First-principles data

formula & space group & system & method & remark & surface energy per unit area [J/m2] & measured \\
\hline
RhO2 & P42/mnm & (100) surface, 11.2 Å film & SevenNet-l3i5 (machine-learned potential) & - & 1.4 & - \\
(110) YPaO4 surface & I41/amd & slab thickness = 3.8 Å & SevenNet-0 (machine-learned potential) & - & 0.9 & - \\
(010) Ti2NbN3 surface & Immm & slab thickness = 8.6 Å & DFT-PBE & - & 1.3 & - \\
(100) D022-TiGa3 surface & - & slab thickness = 7.6 Å & DFT-PBEsol & doubtful: it includes the strain energy of another functional's geometry & 1.7 & - \\
In2GaAl3As6 & C2/m & (100) surface, 6.8 Å film & DFT (LDA) & - & 0.7 & - \\
(100) SrAuSi3 surface & I4mm & slab thickness = 4.4 Å & r2SCAN+D3(BJ) & doubtful: it includes the strain energy of another functional's geometry & 1.0 & - \\
(100) FeNiGeSi surface & P21 & slab thickness = 4.5 Å & PBE+rVV10L & doubtful: it includes the strain energy of another functional's geometry & 1.5 & - \\
(001) rock-salt ZrN surface & Fm-3m & slab thickness = 13.8 Å & DFT-PBE & - & 1.4 & - \\
(111) L12 TiZn3 surface & Pm-3m & slab thickness = 11.1 Å & DFT-PBEsol & - & 1.6 & - \\
(001) InBi surface & P4/nmm & slab thickness = 14.7 Å & DFT (LDA) & doubtful: it includes the strain energy of another functional's geometry & 0.4 & - \\
(100) ordered Cd0.5Hg0.5S surface & Pmn21 & slab thickness = 4.2 Å & PET-MAD-S 1.6 (machine-learned potential) & - & 0.3 & - \\
(010) W3GeSi5 surface & Fmm2 & slab thickness = 20.5 Å & DFT-PBEsol & - & 2.6 & - \\
(010) monoclinic NbTe2 surface & - & slab thickness = 3.6 Å & PET-OMAD-S (machine-learned potential) & - & 0.6 & - \\
GaAl2Sb3 & Imm2 & (010) surface, 13.0 Å film & SevenNet-0+D3(BJ) (machine-learned potential) & - & 0.7 & - \\
(11-20) AuAg surface & R-3m & slab thickness = 5.8 Å & EAM (force field) & - & 1.1 & - \\
(0001) Li2MnO2 surface & P-3m1 & slab thickness = 15.7 Å & DFT-PBEsol & - & 0.5 & - \\
(111) K surface & Im-3m & slab thickness = 16.8 Å & PET-OMAD-S (machine-learned potential) & - & 0.1 & K (bcc, Im-3m): mean surface energy 0.149 J/m² \\
(110) SnPbS2 surface & P4/mmm & slab thickness = 5.9 Å & DFT-PBEsol & - & 0.1 & - \\
Zn2STe & P3m1 & (11-20) surface, 8.1 Å film & DFT-PBE & doubtful: it includes the strain energy of another functional's geometry & 0.1 & - \\
(11-20) Al2O3 surface & R3m & slab thickness = 7.5 Å & DFT-r2SCAN & - & 1.8 & Al2O3 (phase not stated): mean surface energy 0.905 J/m² (face) \\
(11-20) Cd2PCl surface & P3m1 & slab thickness = 8.6 Å & DFT (LDA) & doubtful: it includes the strain energy of another functional's geometry & 0.3 & - \\
(100) Ta3WN4 surface & Imm2 & slab thickness = 7.3 Å & DFT-r2SCAN & - & 2.9 & - \\
(100) W2CoB2 surface & Immm & slab thickness = 6.3 Å & RPBE & doubtful: it includes the strain energy of another functional's geometry & 3.8 & - \\
In4GaSb5 & Imm2 & (100) surface, 4.6 Å film & DFT-PBEsol & - & 0.4 & - \\